Computed values

Ge2S2TeSe, sheet, -0.8% biaxial strain in its plane; revPBE; calculated bandgap 0.00 eV
zinc silicon nitride (P3m1), biaxial ε∥ = -0.75%, (0001) plane; GGA-PBEsol; strain along the (0001) plane normal 0.345 %
ordered Hf0.4Zr0.6O2 (I4/mmm); GGA-PBEsol; lattice parameter a 3.569 angstrom; c 25.24 angstrom; ρ_calc 8.164 g cm⁻³; mean nearest-neighbor separation 2.182 angstrom
R8 Sn (R-3); TPSS (remark: doubtful: it includes the strain energy of another functional's geometry); relative energy (diamond lattice taken as zero) 36.67 meV/atom
ordered Cd0.25Zn0.75Se0.25Te0.75 (Pmm2); HSE06 hybrid DFT; calculated lowest direct band-gap energy E_dir 1.955 eV
Ti3TaSi4 (Pmmm); GGA-PBEsol; formation energy -0.53 eV/atom
Ni2PdPtGe4 (Pm); GGA-PBE; formation energy -0.31 eV/atom
RbCsTeI6 (F-43m), [001] axis strained uniaxially by +4.5%; GGA-PBEsol; average electron effective mass 0.24 m_0
α-quartz silicon dioxide (P3221), [0001] axis strained uniaxially by +2.4%; HSE06@PBE; calculated bandgap 7.61 eV [experiment: unstrained SiO2 (quartz, P3121): band gap = 9.0 eV (approximate)]
In2AlP3 (P-3m1), P3m1 order with 17% unlike pairs; DFT-LDA (remark: doubtful: it includes the strain energy of another functional's geometry); formation energy -0.12 eV/atom
Hf2Au (I4/mmm), +4.5% biaxial strain in the (001) plane; PET-OMat-S (machine-learned potential); elastic strain energy 27.93 meV/atom; mean biaxial stress (tension positive) 4.779 GPa
MgHgS2 (P-4m2), -2.4% biaxial strain in the (001) plane; HSE06@PBE; calculated lowest direct band-gap energy E_dir 2.122 eV
B2NP (R3m), -2.4% biaxial strain in the (0001) plane; DFT-LDA; elastic strain energy 17.35 meV/atom; mean biaxial stress (tension positive) -13.60 GPa
NbTiSr2O6 (P4/mmm), [001] axis strained uniaxially by +1.6%; GGA-PBEsol; volume per atom 12.5 A^3/atom
ordered Mg0.25Hg0.75O (Pm); SevenNet-0+D3(BJ) (machine-learned potential); formation energy -0.86 eV/atom
Cs2SiCl2F4 (I4/mmm), -1% biaxial strain in the (110) plane; vdW-DF-C09; average electron effective mass 0.57 m_0